Cd3Mn2Te5 [No. 8], arsenic incorporated on the tellurium sublattice (site 3 of 5), 1 in 15 by DFT-PBE → total spin moment per cell 29 μB, largest atomic spin magnetic moment 4.295 μB
C5Hf2Si3 [No. 156], boron incorporated on the carbon sublattice (site 5 of 5), 1 in 15 by DFT-PBEsol → total spin moment per cell 0.938 μB, largest atomic spin magnetic moment 0.054 μB
ordered Sn0.25Ge0.375Si0.375 [No. 156], indium incorporated on the tin sublattice (next to 1 Ge and 3 Si), 25% In by DFT-PBEsol (remark: doubtful) → total spin moment per cell 0.126 μB, largest atomic spin magnetic moment 0.022 μB
ordered LiTa0.5Nb0.5O3 [No. 146], molybdenum incorporated on the tantalum sublattice, 1 in 4 by DFT (LDA) (remark: doubtful) → total spin moment per cell 0.319 μB, largest atomic spin magnetic moment 0.205 μB
ordered In0.8Al0.2P0.6As0.4 [No. 160], carbon incorporated on the phosphorus sublattice (next to 3 Al and 1 In), 16.7% C by r2SCAN+D3(BJ) (remark: doubtful) → total spin moment per cell 0.280 μB, largest atomic spin magnetic moment 0.207 μB
ordered Cd0.25Zn0.75S0.75Se0.25 [No. 160], bismuth incorporated on the cadmium sublattice, 1 in 4 by DFT (LDA) → total spin moment per cell 0.926 μB, largest atomic spin magnetic moment 0.494 μB
AlBN2 [Cm], Hg substituting for Al (site 2 of 3), 1 in 9 by PBE+D3(BJ) (remark: doubtful: the moment doesn't fit the electron count, so bands are partly filled on this k-mesh) → total spin moment per cell 0.502 μB, largest atomic spin magnetic moment 0.111 μB
Al3As2P [No. 156], sulfur incorporated on the phosphorus sublattice, 1 in 4 by PBEsol0 (remark: doubtful) → total spin moment per cell 0.500 μB, largest atomic spin magnetic moment 0.005 μB